Simulation summary

crystal & theory & remark & result \\
\hline
a single Cu adatom on Rh(111) under 1.5% of biaxial tension & PBEsol & - & distance to the closest Rh atom at the transition state for the easiest surface hop 2.39 angstrom; h_TS of the easiest hop (zero at the clean surface's outermost atom) 1.90 angstrom; Bader charge at the transition state of the lowest-barrier hop 0.17 e; Hirshfeld spin moment (absolute value) of the diffusing adatom at the top of the lowest hopping barrier 0.00 μB \\
single Ru adatom on a pseudomorphic two-layer Rh film on Ru(0001) & PBEsol & functionals disagree on its spin; the added element's arrangement is assumed & distance to the closest Rh atom at the energetically most favorable site 2.33 angstrom; vertical distance above the outermost atom of the clean surface, at the minimum-energy site 1.61 angstrom; Bader charge in the most favourable adsorption site 0.18 e; adatom local spin magnetic moment, magnitude, by Hirshfeld analysis at the energetically most favorable site 0.00 μB; E_hcp − E_fcc -0.274 eV \\